DFT results

r²SCAN gives tetragonal NaRb2AsBr2Cl4 [#139] (with the lattice vectors of Cs2NaAsBr2Cl4) (remark: without LO-TO splitting) a highest phonon wavenumber at q = 0 (without LO–TO splitting) of 256 cm^-1.

GGA-PBEsol gives tetragonal PbGe2SSeTe [#107] (remark: without LO-TO splitting) a highest phonon wavenumber at q = 0 (without LO–TO splitting) of 222 cm^-1.

PET-OMAD-S (machine-learned potential) predicts that tetragonal MgCsAs [#129] (remark: without LO-TO splitting) has a highest phonon wavenumber at q = 0 (without LO–TO splitting) of 279 cm^-1.

DFT-LDA gives monoclinic Sn2S3 [#12] (remark: without LO-TO splitting) a highest phonon wavenumber at q = 0 (without LO–TO splitting) of 292 cm^-1.

PET-OMat-S+D3(BJ) (machine-learned potential) gives C2F6O3 [P-1] (at 4.5 GPa) (remark: without LO-TO splitting) a highest phonon wavenumber at q = 0 (without LO–TO splitting) of 1250 cm^-1.

HSE06+D3(BJ) gives monoclinic PS2 [#12] (remark: without LO-TO splitting) a highest phonon wavenumber at q = 0 (without LO–TO splitting) of 538 cm^-1.

PET-OMat-S (machine-learned potential) predicts that rhombohedral MgZn6S6Se [#160] (remark: without LO-TO splitting) has a highest phonon wavenumber at q = 0 (without LO–TO splitting) of 359 cm^-1.

PET-MAD-S 1.6 (machine-learned potential) gives monoclinic Ga2Na2S2TeSe [#6] (remark: without LO-TO splitting) a highest phonon wavenumber at q = 0 (without LO–TO splitting) of 460 cm^-1.

GGA-PBEsol gives trigonal In2CF2 [#164] (remark: without LO-TO splitting) a highest phonon wavenumber at q = 0 (without LO–TO splitting) of 453 cm^-1.

GGA-PBEsol predicts that rhombohedral MoNbCN [#160] (pressure: 10 GPa) (remark: without LO-TO splitting) has a highest phonon wavenumber at q = 0 (without LO–TO splitting) of 741 cm^-1.

MACE-MPA-0 (machine-learned potential) gives hexagonal Ti2Se [#194] (remark: without LO-TO splitting) a highest phonon wavenumber at q = 0 (without LO–TO splitting) of 263 cm^-1.

Stillinger-Weber (force field) gives tetragonal Zn2Hg5Te7 [#119] (remark: without LO-TO splitting) a highest phonon wavenumber at q = 0 (without LO–TO splitting) of 257 cm^-1.

r2SCAN+D3(BJ) gives SiBr3 [R-3] (at 3 GPa) (remark: without LO-TO splitting) a highest phonon wavenumber at q = 0 (without LO–TO splitting) of 582 cm^-1.

r²SCAN predicts that TaSe4 [P4/mcc] (remark: without LO-TO splitting) has a highest phonon wavenumber at q = 0 (without LO–TO splitting) of 224 cm^-1.

GGA-PBEsol gives orthorhombic Sc2S3 [#71] (with the lattice vectors of Sc2Se3) (remark: without LO-TO splitting) a highest phonon wavenumber at q = 0 (without LO–TO splitting) of 300 cm^-1.

r²SCAN gives Mo3Ir [Pm-3n] (-1% uniaxial strain along [111]) (remark: without LO-TO splitting) a highest phonon wavenumber at q = 0 (without LO–TO splitting) of 272 cm^-1.

HSE gives tetragonal MgLi2SiSe4 [#82] (remark: without LO-TO splitting) a highest phonon wavenumber at q = 0 (without LO–TO splitting) of 425 cm^-1.

HSE gives cubic GaOsNbBe [#216] (remark: without LO-TO splitting) a highest phonon wavenumber at q = 0 (without LO–TO splitting) of 352 cm^-1.

r²SCAN predicts that monoclinic W3MoO12 [#6] (remark: without LO-TO splitting) has a highest phonon wavenumber at q = 0 (without LO–TO splitting) of 1051 cm^-1.

HSE predicts that orthorhombic MgV5 [#65] (remark: without LO-TO splitting) has a highest phonon wavenumber at q = 0 (without LO–TO splitting) of 377 cm^-1.

GGA-PBEsol gives orthorhombic Zn3MgNa2K2P4 [#42] (under uniaxial strain of +1% in the [100] direction) (remark: without LO-TO splitting) a highest phonon wavenumber at q = 0 (without LO–TO splitting) of 337 cm^-1.

PET-MAD-S 1.6 (machine-learned potential) gives AgSbSe [Pnma] (remark: without LO-TO splitting) a highest phonon wavenumber at q = 0 (without LO–TO splitting) of 223 cm^-1.

BEEF-vdW gives Ni3Sn [P63/mmc] (remark: without LO-TO splitting) a highest phonon wavenumber at q = 0 (without LO–TO splitting) of 255 cm^-1.

r²SCAN gives orthorhombic AuCs2As [#63] (+1.5% isotropic strain within the (001) plane) (remark: without LO-TO splitting) a highest phonon wavenumber at q = 0 (without LO–TO splitting) of 198 cm^-1.